r2SCAN meta-GGA run on SnSi₂Ge₃(110) surface [Cmc2₁], H-capped slab of thickness 7.9 Å finished: calculated minimum direct band gap = 1.819 eV
r2SCAN meta-GGA run on Pd3InSn2 [C2/m], Cd substituting for In, 1 in 6 finished: ΔE_sub = 0.45 eV
r2SCAN meta-GGA run on CuHg₂GaSe₄ [Fmm2] finished: V/N = 25.5 Å3/atom
r2SCAN meta-GGA run on Mg₉GaSn₂ [P4/mmm], In substituting for Sn (In_Sn), substitution level 1/8 finished: cell length a = 4.405 Å, c-axis length = 13.27 Å, average nearest-neighbor distance at the 12-coordinate dopant site = 3.140 Å, relative change in volume per atom = 0.089 %
HSE12s run on Pt₂Cu₄Al₉ [R3], Pb substituting for Pt (Pb_Pt) (site 2 of 2), substitution level 1/4 finished: density of states within about 0.4 eV of the Fermi energy = 0.239 states/eV per atom
AM05 run on V₅B₂C [I4/mcm], neutral B interstitial (Bᵢ), supercell of 32 atoms finished: density of states within about 0.4 eV of the Fermi energy = 0.418 states/eV per atom
BEEF-vdW run on SrZn₄Si₃ [P4/mmm], neutral Zn vacancy (V_Zn), supercell of 32 atoms finished: density of states within about 0.4 eV of the Fermi energy = 0.247 states/eV per atom
optB88-vdW run on TiAl₂ [P6₃/mmc], neutral Al vacancy (V_Al) (site 2 of 2), Ti-rich environment, 36 atoms per supercell (remark: doubtful: it includes the strain energy of another functional's geometry) finished: ΔE_f = 0.22 eV
DFT-LDA run on Fe₄CoPt₃ [C2/m] finished: density of states within about 0.4 eV of the Fermi energy = 1.015 states/eV per atom, degree of spin polarisation around E_F = -41.52 %, max. atomic spin moment m_s = 2.746 μB
DFT (PBEsol) run on Cd2Hg8S5Se5 [Cm] finished: K_0 = 56 GPa
DFT (PBEsol) run on CaNiRuGe₂(100) surface [I4̄m2], 4.0 Å slab finished: density of states within about 0.2 eV of the Fermi energy = 0.819 states/eV per atom
r2SCAN meta-GGA run on Ba₅V₅O₁₄ [P3̄m1], Ta substituting for vanadium (Ta_V) (site 2 of 3), substitution level 1/5 finished: ΔE_sub = 0.08 eV
DFT (PBEsol) run on Hf₃ZrTa₂W₂Si₄ [Pm] finished: formation energy = -0.75 eV atom⁻¹
optB88-vdW run on NiAu₂Sb₆(112̄0) surface [P3̄1m], 10.2 Å slab finished: work function Φ = 4.67 eV
PBEsol+DMFT run on Fe₃Ge [Fm3̄m] finished: largest long-lived d-shell local moment in the paramagnetic state = 2.405 μB, maximum instantaneous local moment of a d shell = 2.647 μB
DFT (PBEsol) run on YPt3P [I4mm] finished: lowest zone-center optical phonon frequency (negative if imaginary) = 93.34 1/cm